Computed values

An In atom (neighbours O at 2.05, 2.10, 2.12, 2.15 and 2.25 Å; nearest metal Ga at 3.02 Å; 2.12 Å from the defect) at an O vacancy (charge +2; the missing O was bonded to 1 In, 1 Ga and 2 Zn; nearest metals Ga at 1.9 Å, In at 2.1 Å, Zn at 2.5 Å, Zn at 2.5 Å and In at 3.7 Å) in amorphous InGaZnO4 (cooled at 3 K/ps) was studied in r²SCAN ΔSCF (remark: not checked against measurements; a learned potential made the glass; without the cell's charged background, about 0.2 eV higher per unit of positive charge), where its core-level In 3d binding-energy shift (relative to its element's mean in the defect-free film) equals 0.26 eV.